crystal & symmetry & method & result \\
\hline
Si0.46875Ge0.53125/Si0.6875Ge0.3125 on Si0.8125Ge0.1875(001) & - & HSE06 + spin-orbit coupling & ΔE$_{c}$ (Si$_{0.6875}$Ge$_{0.3125}$ relative to Si$_{0.46875}$Ge$_{0.53125}$) -0.0867 eV; ΔE$_{v}$ (Si$_{0.46875}$Ge$_{0.53125}$ relative to Si$_{0.6875}$Ge$_{0.3125}$) 0.224 eV; computed band gap E$_{g}$ of Si$_{0.46875}$Ge$_{0.53125}$ 0.850 eV; computed band gap E$_{g}$ of Si$_{0.6875}$Ge$_{0.3125}$ 0.987 eV \\
Fe13Ge3 & Pm-3m & r2SCAN & magnetic moment 2.09 μB/atom \\